DFT results

With DD-r2SCAN, we obtain for F on O's site next to interstitial H in HfZrO4 (Pc) (on the O site with 1 Hf + 2 Zr neighbours at a mean 2.11 Å, net spin 1 μB at charge -1 and 0 μB at charge -2) (remark: one charge is never the lowest (negative U); such values missed their lab check) a vertical optical ionization energy, electron to the conduction band, initial charge state -2 of 2.25 eV.